Computed values

Calculations on AlSiO₃ (P3̄1m, No. 162) ((0001) plane strained biaxially by +1.5%) with r²SCAN0 yield a calculated band gap of 7.90 eV.
With AM05, we obtain for BaCdAu₂As₂ (P3̄m1, No. 164) a formation enthalpy of -0.48 eV atom⁻¹.
With AM05, we obtain for alpha-WB a density of electronic states g(E) within roughly 0.2 eV on either side of the Fermi level of 0.294 states/eV per atom.
With WC, we obtain for Ti₃VCrN₅ (R3m, No. 160) ((0001) plane strained biaxially by +2%) a magnetic moment per atom of 0.20 μB per atom.
With r2SCAN, we obtain for α-AgSbS₂ (C2/c, No. 15) (C2/c symmetry prior to optimization) a d_min(Ag–any atom) of 2.389 Å.
With r2SCAN, we obtain for Ti₂Rh (I4/mmm, No. 139) a density of electronic states g(E) within roughly 0.2 eV on either side of the Fermi level of 0.422 states/eV per atom and an average electron speed at the Fermi level of 4.429 10⁵ m/s.
Calculations on Pd₃Cd (Pm3̄m, No. 221) with PET-MAD-S 1.6 (machine-learned potential) yield a V/N of 15.8 Å^3/atom.
Calculations on CuAg (P2₁/m, No. 11) with MACE-MPA-0 (machine-learned potential) (remark: doubtful) yield a B0 of 103 GPa.
With SevenNet-l3i5 (machine-learned potential), we obtain for GaSc₃N₃As (P3m1, No. 156) (remark: doubtful: it relaxed to a cell whose proportions differ from the given one's by over 8%) a single-crystal elastic constant C44 of 5.50 GPa and a ν (Hill average) of 0.429.
With WC, we obtain for KNiGaF₆ (P312, No. 149) (↑↑ spin arrangement) a largest single-site spin moment (m_max) of 1.634 μB.
With HSE06, we obtain for Sr₂Rh₄NiP₃ (P4̄m2, No. 115) ((100) plane strained biaxially by +2%) a calculated band gap of 0.00 eV.
With PBEsol, we obtain for AuCuO (Cmcm, No. 63) a formation enthalpy of -0.09 eV atom⁻¹.